compound & symmetry & system & functional & result \\
\hline
TaGeSi & P3212 & - & MS2 & average DOS within approximately ±0.2 eV of the Fermi level 0.347 states/eV per atom \\
hexagonal YMn6Sn6 & #191 & - & optB88-vdW & magnetic moment 0.94 μ_B/atom \\
Li$_{4}$MgGeO$_{4}$ & C2/m, monoclinic & - & PBE+D3(BJ) & theoretical E$_{gap}$ 0.45 eV \\
ordered Sn$_{0.25}$Si$_{0.75}$ & P$\bar{4}$m2, tetragonal & +2% (110) biaxial strain & GFN1-xTB (tight binding) & average volume per atom 24.5 Å³ per atom \\
CoV$_{2}$ & Fm$\bar{3}$m, cubic & - & LDA & lowest q = 0 optical phonon frequency ν$_{opt}$ (minus sign if imaginary) 223.6 cm-1 \\
ordered GaSb$_{0.25}$As$_{0.75}$ & P$\bar{4}$3m, cubic & - & PET-MAD-S 1.6+D3(BJ) (machine-learned potential) & empirically estimated Vickers hardness 5.793 GPa; polycrystalline longitudinal sound velocity 4.552 km s⁻¹; polycrystalline shear wave velocity 2.657 km s⁻¹; elastic Debye temperature θ$_{D}$ 304.6 K \\
ScCoSi & Pnma, orthorhombic & - & rSCAN & average DOS within approximately ±0.4 eV of the Fermi level 0.461 states/eV per atom \\
Sn$_{2}$CGe & R3m, rhombohedral & - & PET-MAD-S 1.6 (machine-learned potential) & single-crystal elastic constant C44 31.07 GPa; ν (Hill average) 0.284; empirically estimated Vickers hardness 5.410 GPa; polycrystalline longitudinal sound velocity 4.408 km s⁻¹; polycrystalline shear wave velocity 2.422 km s⁻¹; elastic Debye temperature θ$_{D}$ 287.4 K \\